With r2SCAN, we obtain for Zn3TlPAs2 [P-6m2] (-1% biaxial strain in the (0001) plane) a cell volume per atom of 21.4 Å^3/atom.